Sc2O2Se (P-3m1); PBEsol; Debye temperature (elastic): 545.4 K
ordered Mg0.5Hg0.5Te (P3m1); SG4; Debye temperature (elastic): 145.2 K
CsRbNa2S2 (P4mm); WC; Debye temperature (elastic): 212.9 K
VP2 (C2/m); PBEsol; Debye temperature (elastic): 733.8 K
RbNiSe2 (I-4m2); HSE06; Debye temperature (elastic): 220.3 K
Ta3W (P4/mmm); PBEsol; Debye temperature (elastic): 266.3 K
Lu3GeSe2 (Immm); HSE06; Debye temperature (elastic): 281.6 K
Ba4SbCl5 (Immm); PBEsol; Debye temperature (elastic): 176.2 K
PtAu2In (I-4m2); PBEsol; Debye temperature (elastic): 168.8 K
BaMgPO4F (C2/c); PBEsol; Debye temperature (elastic): 363.1 K
H4SnNBr3 (R3); GAM; Debye temperature (elastic): 124.5 K
LuWO4 (Cmmm); r²SCAN; Debye temperature (elastic): 431.1 K
CsBa2O6At (R-3); HSE06; Debye temperature (elastic): 216.0 K
NbRuPt2 (P4/mmm); PBEsol; Debye temperature (elastic): 419.2 K
NbRuCo2 (P4/mmm); HSE12s; Debye temperature (elastic): 535.6 K
In3GaP3Sb (Cm); PBEsol; Debye temperature (elastic): 273.9 K
K2TlGaSe6 (Cm); PET-OMAD-S (machine-learned potential); Debye temperature (elastic): 147.4 K
Ra2YAsO6 (Fm-3m); PBEsol; Debye temperature (elastic): 439.9 K
CdGePAs (R3m); PBEsol; Debye temperature (elastic): 239.2 K
ordered Si0.5Sn0.5O2 (P21/c); PBEsol; Debye temperature (elastic): 726.2 K
MgZn5Se4Te2 (P31m); PBEsol; Debye temperature (elastic): 243.2 K
LiZnSn (F-43m); PBEsol; Debye temperature (elastic): 174.6 K
MgIn2Se2Te2 (C2); PBEsol; Debye temperature (elastic): 173.8 K
ordered InP0.6As0.4 (I-4m2); PBEsol; Debye temperature (elastic): 269.0 K